Within r²SCAN+rVV10, recoil-free γ-ray resonance absorption by antimony-121 in tetragonal LiBa₂Ag₃Sb₄ [P4̄m2] is found to have a ⟨δ⟩ relative to InSb of -0.27 mm/s.
Within r²SCAN, the 121Sb Mössbauer spectrum of ZrSiSb2 [Pm] is found to have a ⟨δ⟩ relative to InSb of -0.06 mm/s.
Recoil-free γ-ray resonance absorption by antimony-121 in hexagonal LaGaSb₂ [P6/mmm] was studied in r²SCAN+rVV10, where its ⟨δ⟩ relative to InSb equals -0.48 mm/s.
The 121Sb Mössbauer spectrum of Ca2Rh4ZnSb3 [P-4m2] was studied in r²SCAN, where its ⟨δ⟩ relative to InSb equals 2.02 mm/s.
Within r²SCAN+rVV10, recoil-free γ-ray resonance absorption by antimony-121 in trigonal SbSe [P3̄m1] is found to have a ⟨δ⟩ relative to InSb of -5.72 mm/s.
Within r²SCAN+rVV10, recoil-free γ-ray resonance absorption by antimony-121 in tetragonal Sr₈Sb₅Te [I4̄] is found to have a ⟨δ⟩ relative to InSb of 1.20 mm/s.
Within r²SCAN, recoil-free γ-ray resonance absorption by antimony-121 in orthorhombic CaMnSb₃ [Pbcm] is found to have a ⟨δ⟩ relative to InSb of -0.81 mm/s.
Within r²SCAN+rVV10, recoil-free γ-ray resonance absorption by antimony-121 in monoclinic Ca₃Al₂Sb₄ [C2/c] is found to have a ⟨δ⟩ relative to InSb of 1.23 mm/s.
Recoil-free γ-ray resonance absorption by antimony-121 in tetragonal BaCoPdSb₂ [P4/nmm] was studied in r²SCAN, where its ⟨δ⟩ relative to InSb equals 0.39 mm/s.
Recoil-free γ-ray resonance absorption by antimony-121 in monoclinic Ba₂MgAl₂Sb₄ [C2/m] was studied in r²SCAN+rVV10, where its ⟨δ⟩ relative to InSb equals 0.86 mm/s.
The 121Sb Mössbauer spectrum of SrSb2S4 [Cc] was studied in r²SCAN+rVV10, where its ⟨δ⟩ relative to InSb equals -6.35 mm/s.
Within r²SCAN, recoil-free γ-ray resonance absorption by antimony-121 in monoclinic SrPd₃Sb₂ [C2/m] is found to have a ⟨δ⟩ relative to InSb of 1.31 mm/s.
Recoil-free γ-ray resonance absorption by antimony-121 in monoclinic CaSb₁₀O₁₀S₆ [C2/c] was studied in r²SCAN, where its ⟨δ⟩ relative to InSb equals -4.08 mm/s.
Within r²SCAN+rVV10, recoil-free γ-ray resonance absorption by antimony-121 in orthorhombic Eu₅In₂Sb₆ [Pbam] is found to have a ⟨δ⟩ relative to InSb of 0.52 mm/s.
Within r²SCAN+rVV10, recoil-free γ-ray resonance absorption by antimony-121 in monoclinic Y₃ScSb₄ [P2/c] is found to have a ⟨δ⟩ relative to InSb of 1.41 mm/s.
The 121Sb Mössbauer spectrum of Ba6Ga2Sb [Immm] was studied in r²SCAN, where its ⟨δ⟩ relative to InSb equals 0.71 mm/s.
Recoil-free γ-ray resonance absorption by antimony-121 in monoclinic Y₆Sb₅Se [C2/m] was studied in r²SCAN+rVV10, where its ⟨δ⟩ relative to InSb equals 1.58 mm/s.
Recoil-free γ-ray resonance absorption by antimony-121 in tetragonal Sr₂CaPt₄Sb₃ [P4̄m2] was studied in r²SCAN, where its ⟨δ⟩ relative to InSb equals 1.69 mm/s.
Recoil-free γ-ray resonance absorption by antimony-121 in tetragonal SrMgSb₂ [P4/nmm] was studied in r²SCAN+rVV10, where its ⟨δ⟩ relative to InSb equals -0.11 mm/s.
Recoil-free γ-ray resonance absorption by antimony-121 in rhombohedral Sb₂SeBr [R3̄m] was studied in r²SCAN+rVV10, where its ⟨δ⟩ relative to InSb equals -5.45 mm/s.
Within r²SCAN, recoil-free γ-ray resonance absorption by antimony-121 in triclinic Li₂SbPO₂F₆ [P1] is found to have a ⟨δ⟩ relative to InSb of -5.92 mm/s.
Recoil-free γ-ray resonance absorption by antimony-121 in monoclinic Y₆Sb₃PSe₂ [C2/m] was studied in r²SCAN+rVV10, where its ⟨δ⟩ relative to InSb equals 1.61 mm/s.
Within r²SCAN, recoil-free γ-ray resonance absorption by antimony-121 in orthorhombic Sc₅Sb₄Se [Immm] is found to have a ⟨δ⟩ relative to InSb of 1.40 mm/s.
Recoil-free γ-ray resonance absorption by antimony-121 in tetragonal BaAgAuSb₂ [P4/nmm] was studied in r²SCAN+rVV10, where its ⟨δ⟩ relative to InSb equals -0.53 mm/s.
Within r²SCAN, recoil-free γ-ray resonance absorption by antimony-121 in tetragonal La₂Ir₄InSb₃ [P4̄m2] is found to have a ⟨δ⟩ relative to InSb of 2.52 mm/s.
Within r²SCAN, recoil-free γ-ray resonance absorption by antimony-121 in orthorhombic Au₇Sb₃ [Immm] is found to have a ⟨δ⟩ relative to InSb of -1.96 mm/s.
Within r²SCAN, recoil-free γ-ray resonance absorption by antimony-121 in orthorhombic Hf₃NiSb₇ [Pnma] is found to have a ⟨δ⟩ relative to InSb of -0.08 mm/s.
Recoil-free γ-ray resonance absorption by antimony-121 in triclinic Fe₇Sb₁₀O₁₈Cl₈ [P1̄] was studied in r²SCAN+rVV10, where its ⟨δ⟩ relative to InSb equals -4.13 mm/s.
Within r²SCAN, recoil-free γ-ray resonance absorption by antimony-121 in tetragonal Ba₂Pt₃CuSb₄ [P4̄m2] is found to have a ⟨δ⟩ relative to InSb of 0.32 mm/s.
Within r²SCAN, recoil-free γ-ray resonance absorption by antimony-121 in tetragonal URuSb₂ [P4/nmm] is found to have a ⟨δ⟩ relative to InSb of 0.17 mm/s.
The 121Sb Mössbauer spectrum of Ca2Ni3CuSb4 [P-4m2] was studied in r²SCAN, where its ⟨δ⟩ relative to InSb equals 0.96 mm/s.
Recoil-free γ-ray resonance absorption by antimony-121 in tetragonal Pt₁₂AuSb₃ [P4/mmm] was studied in r²SCAN, where its ⟨δ⟩ relative to InSb equals 0.67 mm/s.